Q: What does r2SCAN give for ScIn2Ga2N5 [Cm]?
A: The lattice parameter a is 11.11 Å, the b-axis lattice constant is 3.363 Å and the c-axis lattice parameter is 8.300 Å.

Task: estimate the r2SCAN result for I substituting for S in zinc-blende CdS [F-43m] (12.5% I).
Answer: lattice parameter a 6.012 Å, ⟨d⟩ from the doped site to its 4 NNs 2.994 Å and relative change in volume per atom 6.985 %

Q: What does r2SCAN give for a Mo_Ti center in Ti₂CrZn [P4/mmm, No. 123] (sublattice concentration 1/16)?
A: The lattice parameter a is 3.090 Å, the c-axis lattice parameter is 6.099 Å, the ⟨d⟩ from the doped site to its 14 NNs is 2.830 Å and the relative change in volume per atom is -0.437 %.

Task: estimate the r2SCAN result for BaYBi [I4/mmm].
Answer: lattice parameter a 4.987 Å, c-axis lattice parameter 18.30 Å, mass density 6.353 g/cm^3, average nearest-neighbour interatomic distance 3.437 Å and shortest interatomic distance 3.324 Å

Q: What does r2SCAN give for a Fe_Cr center in Ta₃Mo₄Cr [P4/mmm, No. 123] (sublattice concentration 1/4)?
A: The lattice parameter a is 3.174 Å, the c-axis lattice parameter is 12.65 Å, the ⟨d⟩ from the doped site to its 8 NNs is 2.679 Å and the relative change in volume per atom is 0.124 %.

Q: What does r2SCAN give for Ga₆SbAs₅ [P31m, No. 157]?
A: The lattice parameter a is 7.012 Å, the c-axis lattice parameter is 6.676 Å, the mass density is 5.343 g/cm^3, the average nearest-neighbour interatomic distance is 2.469 Å and the shortest interatomic distance is 2.438 Å.

Task: estimate the r2SCAN result for Ta₅W₃ [P4/mmm, No. 123].
Answer: lattice parameter a 3.241 Å and c-axis lattice parameter 13.03 Å

Q: What does r2SCAN give for a Lu_Y center in YCu₄ [I4/mmm, No. 139] (x_Lu = 16.7%)?
A: The lattice parameter a is 5.809 Å, the c-axis lattice parameter is 4.479 Å, the ⟨d⟩ from the doped site to its 16 NNs is 2.960 Å and the relative change in volume per atom is -0.655 %.